- tetragonal Ti$_{5}$Zn$_{3}$ in P4/mmm: r2SCAN bulk resistivity times mean free path along the axis where the product is largest 28.9 ×10⁻¹⁶ Ω m², spin polarisation of the current -7 %
- Sc2CuAl8 in P4/mmm: r2SCAN bulk resistivity times mean free path along the axis where the product is largest 23.4 ×10⁻¹⁶ Ω m²